{"formula": "chalcopyrite GaCuS2", "xc": "DFT (r2SCAN)", "mean phonon frequency (Cu) [cm-1]": 119, "mean phonon frequency (Ga) [cm-1]": 181, "mean phonon frequency (S) [cm-1]": 285}
{"formula": "MnAg2TeO6", "sg": "R3, No. 146", "xc": "r2SCAN+U", "mean phonon frequency (Ag) [cm-1]": 84, "mean phonon frequency (Mn) [cm-1]": 336, "mean phonon frequency (Te) [cm-1]": 242, "mean phonon frequency (O) [cm-1]": 446}
{"formula": "Na3Ca2TaO6", "sg": "Fddd", "xc": "DFT (r2SCAN)", "mean phonon frequency (Na) [cm-1]": 203, "mean phonon frequency (Ca) [cm-1]": 256, "mean phonon frequency (Ta) [cm-1]": 174, "mean phonon frequency (O) [cm-1]": 413}
{"formula": "marcasite CrSb2", "xc": "DFT (r2SCAN)", "mean phonon frequency (Cr) [cm-1]": 205, "mean phonon frequency (Sb) [cm-1]": 117}